diamond (C), substitutional Au dopant, net spin 2 μB at charge +1 and 3 μB at charge 0
functional: HSE06 hybrid DFT
remark: the spin is unsure; such values missed their lab check
0 K emission peak width (FWHM) for capture of a CBM electron by the +1 charge state: 0.17 eV
0 K emission peak width (FWHM) for capture of a VBM hole by the 0 charge state: 0.18 eV

antiferrodistortive SrTiO3, Ir on the Ti site, net spin 1 μB at charge 0 and 0 μB at charge -1
functional: HISS
remark: depends on the cell's size; may include a distortion of the host itself; such values missed their lab check
0 K emission peak width (FWHM) for capture of a CBM electron by the 0 charge state: 0.52 eV
0 K emission peak width (FWHM) for capture of a VBM hole by the -1 charge state: 0.53 eV

monoclinic HfO2 (space group P21/c), Si on Hf's site next to a vacancy of O, on the O site with 3 Hf neighbours at a mean 2.08 Å, net spin 1 μB at charge -1 and 0 μB at charge -2
functional: DD-r²SCAN
remark: the host also self-traps holes; such values missed their lab check
0 K emission peak width (FWHM) for capture of a VBM hole by the -2 charge state: 0.47 eV

β-Ga2O3 (space group C2/m, No. 12), Rh on the Ga site, on the Ga site with 6 O neighbours at a mean 2.00 Å, net spin 1 μB at charge +1 and 0 μB at charge 0
functional: HSE06 hybrid DFT
remark: such values missed their lab check
0 K emission peak width (FWHM) for capture of a CBM electron by the +1 charge state: 0.52 eV

hexagonal La2O3, C on the O site, net spin 0 μB at charge +4 and 1 μB at charge +3, in a metastable form at charge +4
functional: HISS
remark: one charge is never the lowest (negative U); the host also self-traps holes; such values missed their lab check
0 K emission peak width (FWHM) for capture of a VBM hole by the +3 charge state: 0.53 eV

α-Al2O3, As on the Al site, net spin 0 μB at charge +2 and 1 μB at charge +1
functional: r2SCAN meta-GGA
remark: one charge is never the lowest (negative U); such values missed their lab check
0 K emission peak width (FWHM) for capture of a CBM electron by the +2 charge state: 0.95 eV
0 K emission peak width (FWHM) for capture of a VBM hole by the +1 charge state: 0.80 eV

wurtzite ZnO, Ga on the Zn site adjacent to a vacancy on the O sublattice, net spin 1 μB at charge +2 and 0 μB at charge +1
functional: HSE06 hybrid DFT
remark: one charge is never the lowest (negative U); the pair isn't bound at some charges; such values missed their lab check
0 K emission peak width (FWHM) for capture of a CBM electron by the +2 charge state: 0.36 eV

wurtzite AlN (space group P63mc), interstitial Al, net spin 1 μB at charge 0 and 0 μB at charge -1, in a metastable form at charge -1
functional: r2SCAN meta-GGA
remark: such values missed their lab check
0 K emission peak width (FWHM) for capture of a VBM hole by the -1 charge state: 0.52 eV